Computed values

Compound; Symmetry; Functional; Remark; Energy of formation [eV per atom]
ordered YCuGe0.5Sn0.5; P3m1, no. 156; MACE-MPA-0 (machine-learned potential); -; -0.64
RbLiGeF6; P312; LDA; -; -2.96
LaTe2S; Cmcm, no. 63; PET-MAD-S 1.6 (machine-learned potential); doubtful: it includes the strain energy of another functional's geometry; -1.49
Zr8CN2; C2/m, no. 12; PET-OMAD-S (machine-learned potential); -; -0.89
In6NP4As; R3, no. 146; HSE06; -; -0.21
Ti2CuSi2; C2/m, no. 12; PET-OMat-S (machine-learned potential); -; -0.61
BaSrAl4Ge4; Cmmm; PET-MAD-S 1.6 (machine-learned potential); doubtful: it relaxed to a cell whose proportions differ from the given one's by over 8%; -0.46
AlGa4N2P3; R3m, no. 160; LDA; doubtful: it includes the strain energy of another functional's geometry; -0.38
Ni3Ru4; C2/m, no. 12; PET-OMat-S (machine-learned potential); -; 0.10
GaPd2Ba; Pmmn, no. 59; HSE06; doubtful: it includes the strain energy of another functional's geometry; -0.84
NbSe3; P21/m, no. 11; TM; doubtful: it includes the strain energy of another functional's geometry; -0.72
CdSnO3; Pnma; OFR2; doubtful: it includes the strain energy of another functional's geometry; -1.53
Ga2CuLaMg; I-4m2, no. 119; PET-OMAD-S (machine-learned potential); -; -0.40
In3PtPd2U3; P-6, no. 174; HSE06; doubtful: it includes the strain energy of another functional's geometry; -0.82
Zr5Se4; I4/m, no. 87; HSE06; doubtful: it includes the strain energy of another functional's geometry; -1.28
Pt2ScSi2; P4/nmm, no. 129; MS0; doubtful: it includes the strain energy of another functional's geometry; -0.96